According to HSE06@PBE, Li2H4O2BrCl (No. 11) has a calculated band gap of 6.42 eV. At the DFT (LDA) level, a (001)-oriented MnSe2 surface (No. 205) (11.6 Å thick) (remark: not the ground state) shows a work function of 4.96 eV. According to DFT-HSE06, SnSi2Ge3C6 (Cm) has a calculated band gap of 1.95 eV. According to DFT-PBEsol, a neutral Al-on-Cu antisite in CoCuAl2 (P4/mmm) (32-atom cell) has a mean outward shift of the defect site's first shell of neighbours of 0.019 Å and a largest shift of a host atom of 0.096 Å.